First-principles data

GGA-PBEsol run on Ir5CuAl4 (P4/mmm) finished: electrical resistivity at 300 K = 7.3 μΩ-cm
PET-OMat-S (machine-learned potential) run on AuCu2SbSe4 (I-42m, no. 121) (remark: doubtful: the cell and its end members may not have kept one structure) finished: ΔE_mix vs. I-42m Cu3SbSe4 and I-42m Au3SbSe4 = 3.751 meV/atom